IrNiCu in P3m1, No. 156, in the CoNiCu lattice | LDA | mean density of states in a window of roughly ±0.2 eV centred on EF 1.275 states/eV per atom | avg. Fermi velocity vF 2.677 10⁵ m/s | maximum local spin moment 0.000 μ_B
ScHf₂Cu₃ in P4/mmm, No. 123 | r²SCAN+SOC | mean density of states in a window of roughly ±0.2 eV centred on EF 1.159 states/eV per atom
Ni₂AuSn in Cmcm, No. 63 | HISS | mean density of states in a window of roughly ±0.2 eV centred on EF 0.330 states/eV per atom
Ca₂ZnNi₂ in Immm, No. 71, ε_biax = -0.8% in the (100) plane | PBEsol | mean density of states in a window of roughly ±0.2 eV centred on EF 0.513 states/eV per atom | strain energy per atom 0.627 meV per atom | average in-plane stress (tensile positive) -0.770 GPa
NbMo₄ in R-3m, No. 166 | WC | mean density of states in a window of roughly ±0.2 eV centred on EF 0.496 states/eV per atom
ordered V₂Si₀.₅Sn₀.₅C in P-6m2, No. 187, in the V₄GaSnC₂ lattice | PBEsol | mean density of states in a window of roughly ±0.2 eV centred on EF 0.710 states/eV per atom
TiTaWRu in P4mm, No. 99 | vdW-DF2 | mean density of states in a window of roughly ±0.2 eV centred on EF 0.681 states/eV per atom | avg. Fermi velocity vF 4.143 10⁵ m/s | polarization-averaged intraband plasma energy 5.219 eV | ħω_p,ab 5.446 eV | Drude plasma energy ħω_p along the c axis 4.733 eV | orientation-averaged ρλ product 10.37 10⁻¹⁶ Ω m²
YSi2 in C2/m | HSE12+SOC | mean density of states in a window of roughly ±0.2 eV centred on EF 0.261 states/eV per atom
CoAuBi₃ in P2₁/m, No. 11, ε_biax = -1% in the (001) plane | TM | mean density of states in a window of roughly ±0.2 eV centred on EF 0.579 states/eV per atom
TaCuGe in P6₃/mmc, No. 194 | HISS | mean density of states in a window of roughly ±0.2 eV centred on EF 0.518 states/eV per atom | C11 84.84 GPa | C12 327.6 GPa | C13 156.4 GPa | C33 268.9 GPa | C44 98.02 GPa
La₂AsO₂ in I4/mmm, No. 139 | PBEsol | mean density of states in a window of roughly ±0.2 eV centred on EF 0.214 states/eV per atom | GH 29.14 GPa | E_VRH 76.62 GPa | C11 126.4 GPa | C12 55.90 GPa | C13 38.02 GPa
Hf₂MoAg in P4/mmm, No. 123 | PBEsol | mean density of states in a window of roughly ±0.2 eV centred on EF 0.801 states/eV per atom | avg. Fermi velocity vF 4.089 10⁵ m/s | GH 48.49 GPa | E_VRH 130.6 GPa | C11 221.3 GPa | C12 127.1 GPa
Ta₃Au₂ in I4/mmm, No. 139 | HSE06 | mean density of states in a window of roughly ±0.2 eV centred on EF 0.457 states/eV per atom
ReNb2S2Se4 in P3m1 | r²SCAN | mean density of states in a window of roughly ±0.2 eV centred on EF 0.650 states/eV per atom | spin polarization near the Fermi level 28.32 % | maximum local spin moment 0.838 μ_B
CuO in R3m | v2-sregTM | mean density of states in a window of roughly ±0.2 eV centred on EF 1.169 states/eV per atom
ScAu4Sn in P6/mmm | HSE06 (remark: doubtful: the k-mesh, or the interpolation on it, may be too coarse) | mean density of states in a window of roughly ±0.2 eV centred on EF 0.347 states/eV per atom
HfZr₂Cu in P4/mmm, No. 123, ε_biax = +1.6% in the (001) plane | rMS-RPBEl | mean density of states in a window of roughly ±0.2 eV centred on EF 0.927 states/eV per atom | avg. Fermi velocity vF 2.852 10⁵ m/s | strain energy per atom 4.459 meV per atom | average in-plane stress (tensile positive) 2.176 GPa
CaZn₂GaAl in Imm2, No. 44, in the LaZn₂GaAl lattice | HSE12+SOC | mean density of states in a window of roughly ±0.2 eV centred on EF 0.273 states/eV per atom
CaRuZn2 in P4/mmm | LDA | mean density of states in a window of roughly ±0.2 eV centred on EF 0.515 states/eV per atom | avg. Fermi velocity vF 3.001 10⁵ m/s
CuPtAg₄ in C2/m, No. 12 | HSE06 | mean density of states in a window of roughly ±0.2 eV centred on EF 0.264 states/eV per atom | GH 35.44 GPa | E_VRH 96.34 GPa | Poisson's ratio (Voigt–Reuss–Hill average) 0.359 | vL (polycrystal) 3.710 km/s | vt (polycrystal) 1.740 km/s
Zr3SeTe5 in P3m1, +0.8% biaxial strain in the (0001) plane | HSE06+D3(BJ) | mean density of states in a window of roughly ±0.2 eV centred on EF 0.181 states/eV per atom | strain energy per atom 1.099 meV per atom | average in-plane stress (tensile positive) 0.851 GPa
Hf₄C₃N in Pm-3m, No. 221 | r²SCAN | mean density of states in a window of roughly ±0.2 eV centred on EF 0.165 states/eV per atom
CdZnGe2Bi4 in I-4, -4.5% biaxial strain in the (001) plane | r²SCAN | mean density of states in a window of roughly ±0.2 eV centred on EF 0.097 states/eV per atom | strain energy per atom 23.53 meV per atom | average in-plane stress (tensile positive) -2.641 GPa
Ti₆AlSb₂ in P-62m, No. 189 | PBEsol | mean density of states in a window of roughly ±0.2 eV centred on EF 0.474 states/eV per atom | GH 54.28 GPa | E_VRH 141.5 GPa | C11 204.8 GPa | C12 95.39 GPa | C13 91.57 GPa
HfCdNAs in R-3m, No. 166 | r²SCAN | mean density of states in a window of roughly ±0.2 eV centred on EF 0.379 states/eV per atom
hexagonal vanadium disilicide, +2.4% uniaxial deformation along [11-20] | HSE06 | mean density of states in a window of roughly ±0.2 eV centred on EF 0.365 states/eV per atom | strain energy per atom 8.378 meV per atom | σ (uniaxial, tension positive) 8.833 GPa
MoNbRuCu in P2/m, No. 10, in the TaNbRuCu lattice | PBEsol | mean density of states in a window of roughly ±0.2 eV centred on EF 0.812 states/eV per atom | avg. Fermi velocity vF 4.081 10⁵ m/s | polarization-averaged intraband plasma energy 5.667 eV | orientation-averaged ρλ product 7.867 10⁻¹⁶ Ω m²
Al₃N₂Sb in P3m1, No. 156, in the Al₃N₂As lattice | TPSS | mean density of states in a window of roughly ±0.2 eV centred on EF 0.413 states/eV per atom
Ta₂Co in I4/mcm, No. 140 | PBEsol | mean density of states in a window of roughly ±0.2 eV centred on EF 0.833 states/eV per atom
In₄Sn in C2/m, No. 12, ε_biax = -1.5% in the (001) plane | r²SCAN | mean density of states in a window of roughly ±0.2 eV centred on EF 0.432 states/eV per atom | average in-plane stress (tensile positive) -0.835 GPa
Fe₂Pd₃Cu in P4/mmm, No. 123 | WC | mean density of states in a window of roughly ±0.2 eV centred on EF 0.699 states/eV per atom | spin polarization near the Fermi level -55.26 % | maximum local spin moment 3.018 μ_B
NiRhAl₂ in Fm-3m, No. 225 | LDA | mean density of states in a window of roughly ±0.2 eV centred on EF 0.587 states/eV per atom | avg. Fermi velocity vF 5.079 10⁵ m/s